At the r²SCAN level, an In atom (neighbours O at 2.13, 2.13, 2.24, 2.30 and 2.37 Å; H at 1.88 Å; nearest metal In at 3.15 Å; 1.88 Å from the defect) at an O vacancy holding one H (charge +1; as H on metal; the missing O was bonded to 2 In and 1 Ga; nearest metals In at 1.8 Å, In at 2.0 Å, Ga at 2.8 Å, In at 3.6 Å and Ga at 3.7 Å) in amorphous In-Ga-O with In:Ga = 1:1 (remark: such values missed their lab check, which had only other elements; a learned potential made the glass; includes a lasting rearrangement of the glass; the sign means little, as η is near 1) shows a QCC C_Q for In-115 of 221 MHz and a quadrupole asymmetry parameter η of 0.96. At the LAK on r2SCAN geometries level, an In atom (bonded to 6 O; 3.64 Å from the defect) at an O vacancy holding one H (charge -1; as H on metal; the missing O was bonded to 2 In and 2 Zn; nearest metals In at 1.7 Å, Zn at 1.9 Å, Zn at 2.0 Å, Zn at 2.6 Å and Zn at 3.3 Å) in amorphous In-Ga-Zn-O (In:Ga:Zn = 1:1:2) (remark: such values missed their lab check, which had only other elements; a learned potential made the glass; it may ionize in a larger cell; metals trap two of the electrons, and in HSE06 such forms are almost never as stable as charge +1; includes a lasting rearrangement of the glass) shows a QCC C_Q for In-115 of 138 MHz.